crystal & case & theory & remark & segregation energy from a substitutional site in bulk Al3Sc (negative if bound) [eV] \\
\hline
Si on the Sc site at the Σ11 (113)[1-10] symmetric tilt grain boundary in L1_2 Al3Sc & one Sc atom replaced by solute per 1.11 nm² of GB, 1.4 Å from the boundary plane & r²SCAN & not checked against measurements & -1.36 \\